Simulation summary

Within DFT-r2SCAN, Au<sub>8</sub>Zn<sub>2</sub>Al (C2/m) is found to have a modulus of the aluminum nuclear quadrupole coupling e²Qq/h of 7.65 MHz and a highest nuclear quadrupole resonance frequency of aluminum of 2.08 MHz.
RbLiZn<sub>3</sub>O<sub>4</sub> (Cm) was studied in DFT-r2SCAN, where its modulus of the lithium nuclear quadrupole coupling e²Qq/h equals 0.281 MHz and its highest nuclear quadrupole resonance frequency of lithium equals 0.145 MHz.
Within DFT-r2SCAN, TiV(PO<sub>4</sub>)<sub>3</sub> (R3c) is found to have a modulus of the vanadium nuclear quadrupole coupling e²Qq/h of 0.979 MHz, a highest nuclear quadrupole resonance frequency of vanadium of 0.210 MHz, a V<sub>zz</sub>(P) of 2.04 ×10²¹ V/m² and an EFG asymmetry parameter η at the P site of 0.96.
KBiCuCl<sub>6</sub> (C2) was studied in r2SCAN+U+rVV10, where its modulus of the bismuth nuclear quadrupole coupling e²Qq/h equals 168 MHz, its highest nuclear quadrupole resonance frequency of bismuth equals 27.7 MHz, its V<sub>zz</sub>(Cu) equals -16.8 ×10²¹ V/m², its EFG asymmetry parameter η at the Cu site equals 0.02, its modulus of the copper nuclear quadrupole coupling e²Qq/h equals 89.6 MHz and its highest nuclear quadrupole resonance frequency of copper equals 44.8 MHz.
Within DFT-r2SCAN, SrLaReN4 (P21/m) is found to have a modulus of the lanthanum nuclear quadrupole coupling e²Qq/h of 62.7 MHz, a highest nuclear quadrupole resonance frequency of lanthanum of 12.0 MHz, a V<sub>zz</sub>(Re) of -15.8 ×10²¹ V/m², an EFG asymmetry parameter η at the Re site of 0.04, a modulus of the rhenium nuclear quadrupole coupling e²Qq/h of 742 MHz and a highest nuclear quadrupole resonance frequency of rhenium of 223 MHz.
Within r2SCAN+U, Sr<sub>3</sub>CoMn<sub>2</sub>O<sub>9</sub> (C2/m) is found to have a modulus of the manganese nuclear quadrupole coupling e²Qq/h of 4.21 MHz and a highest nuclear quadrupole resonance frequency of manganese of 1.25 MHz.
Within DFT-r2SCAN, TiRuSn (Pnma) is found to have a modulus of the ruthenium nuclear quadrupole coupling e²Qq/h of 66.8 MHz, a highest nuclear quadrupole resonance frequency of ruthenium of 20.0 MHz, a V<sub>zz</sub>(Sn) of 11.3 ×10²¹ V/m² and an EFG asymmetry parameter η at the Sn site of 0.07.
rhombohedral perovskite lanthanum chromite was studied in r2SCAN+U, where its modulus of the chromium nuclear quadrupole coupling e²Qq/h equals 1.40 MHz, its highest nuclear quadrupole resonance frequency of chromium equals 0.698 MHz, its V<sub>zz</sub>(O) equals 4.41 ×10²¹ V/m², its EFG asymmetry parameter η at the O site equals 0.27, its modulus of the oxygen nuclear quadrupole coupling e²Qq/h equals 2.73 MHz and its highest nuclear quadrupole resonance frequency of oxygen equals 0.807 MHz.